Computed values

r²SCAN, contact part predicts that FePt8Ga7Sn8 in F-43m (element: Fe) has a contact hyperfine field at Fe of 3.3 T. r²SCAN, contact part predicts that ZrFe2Si2 in I4/mmm (element: Fe) has a contact hyperfine field at Fe of 12.3 T. r²SCAN, contact part gives Fe$_2$AlO$_6$ in No. 150 (element: Fe) a contact hyperfine field at Fe of 16.8 T. r²SCAN, contact part gives Sc$_{35}$FeSb$_{18}$P$_{18}$ in No. 156 (element: Fe) a contact hyperfine field at Fe of 12.1 T.